1. FeNi$_{7}$ (space group C2/m): PET-OMat-S (machine-learned potential) formation energy 0.0 eV/atom
2. In$_{3}$PAsBi (space group Imm2): PBEsol formation energy -0.1 eV/atom
3. TiSiC$_{2}$ (space group P3m1), P3m1-ordered, unlike-pair fraction 12%: MACE-MPA-0 (machine-learned potential) formation energy -0.2 eV/atom
4. K$_{3}$Cd$_{2}$Cl$_{7}$ (space group I4/mmm): LDA (remark: doubtful: it includes the strain energy of another functional's geometry) formation energy -1.6 eV/atom
5. Ti$_{4}$NbN$_{5}$ (space group R$\bar{3}$m): PBE (remark: doubtful: it includes the strain energy of another functional's geometry) formation energy -1.6 eV/atom
6. SnTiWTe6 (space group Cm): PET-OMat-S (machine-learned potential) formation energy -0.2 eV/atom
7. CdZn$_{5}$O$_{6}$ (space group P3m1): PBEsol formation energy -1.5 eV/atom
8. Bi$_{8}$Se$_{3}$S (space group P3m1): MACE-MPA-0 (machine-learned potential) (remark: doubtful: it includes the strain energy of another functional's geometry) formation energy -0.2 eV/atom